Computed values

With r2SCAN meta-GGA, we obtain for monoclinic In2Ge2O7 an average of the 5 shortest interatomic distances from the In site of 2.170 Å.